With BEEF-vdW on rescaled rev-vdW-DF2 geometries, we obtain for Ni/Si-terminated NiSi(010) with C in a subsurface interstitial position (cell axes with b < a < c, 1.7 C/nm², most stable site 2.15–4.3 Å below the surface) (remark: the same calculation in rev-vdW-DF2 missed its lab check on pure metals; metastable, as a structure with a displaced host atom lies lower) an absorption energy (C taken from gaseous CH4 minus 2 H2, negative if exothermic) of 3.79 eV and an energy relative to C on the surface of 1.97 eV.
Calculations on the fourth intermediate in the aqueous cleavage of the Si-N bond of Si(NHSiH3)(NH2)2-NH2 (a cluster model of silicon nitride) by H3PO4 (3 further explicit waters, etchant at 1 mol/L, associative path; at this point: adduct) with ωB97M-V/SMD//B3LYP-D4 yield a Si-O Wiberg bond order (new bond) of 0.79.